compound & space group & theory & remark & mixing energy relative to NiSi$_{2}$ and RuSi$_{2}$ in the Fm-3m structure [meV atom⁻¹] \\
\hline
NiRuSi$_{4}$ & P4/mmm & PET-OMat-S (machine-learned potential) & doubtful: the cell and its end members may not have kept one structure & -32.21 \\
NiRu3Si8 & Pm-3m & r²SCAN & - & -46.33 \\